Simulation summary

Compound  Symmetry  System  Method  Vacuum work function [eV]
SrZn3 intermetallic  C2/m  (1 0 0) surface, 6.1 Å thick film  r²SCAN  2.61